Task: estimate the SevenNet-l3i5+D3(BJ) (machine-learned potential) result for CaClI [C2/m] (+1.5% uniaxial strain along [001]).
Answer: V/N 34.0 Å³ per atom

Task: estimate the rVV10 result for Sb4Se3 [R-3m] (at 3 GPa).
Answer: V/N 27.8 Å³ per atom